| compound | space group | case | theory | result |
|---|---|---|---|---|
| Ba₃Ca₄H₁₂Cl₂ | #174 | (112̄0) surface | r²SCAN | surface energy per unit area 0.43 J/m² |
| Li₂Mg₃Al₂Te₂Se₅ | #164 | - | r²SCAN | volume 24.1 Å3/atom |
| MnSn₂ | #140 | - | r²SCAN | modulus of rigidity 42 GPa; elastic modulus 101 GPa |
| Mn₂Fe₂BSbAs | #83 | - | r²SCAN | max. atomic moment 3.02 Bohr magnetons; μ_0M 1.30 T; magnitude of the spin polarisation P at the Fermi energy 21 %; energy of the lowest non-ferromagnetic order relative to the ferromagnetic state 51 meV per magnetic atom |
| ZrCoH2 | Cmcm | - | r²SCAN | max. atomic moment 1.26 Bohr magnetons; μ_0M 0.00 T; magnitude of the spin polarisation P at the Fermi energy 0.00 %; energy of the lowest non-ferromagnetic order relative to the ferromagnetic state -36 meV per magnetic atom |
| Ni₂Ga₃ | #164 | - | r²SCAN | modulus of rigidity 60 GPa; elastic modulus 157 GPa |
| KScMo12S26 | P-6 | - | r²SCAN | ΔH_f -1.02 eV per atom |
| NaTl₃Cr₂V₂Cl₁₂ | #1 | - | r²SCAN | volume 25.8 Å3/atom |
| Na2Mg2Zr6In2N3 | P-3m1 | - | r²SCAN | weighted surface energy of the Wulff shape 0.68 J/m²; percentage of total facet area from the dominant form in the equilibrium morphology 60 %; flatness of the crystal's equilibrium form 2.83; degree of elongation of the equilibrium particle shape 1; sphericity of the Wulff shape 0.74; E_form (5 nm NP) -0.760 eV per atom |
| ordered ZrGe₀.₁₂₅Si₀.₈₇₅ | #6 | - | r²SCAN | mean formation energy of a set of vacancies 2.29 eV |
| Li2Al2GeTe6 | I-42d | - | DD-RSH-CAM with spin-orbit coupling | calculated energy band gap 1.38 eV |
| LaNiC₂ | #38 | (100) surface, no spin | r²SCAN | WF 2.47 eV |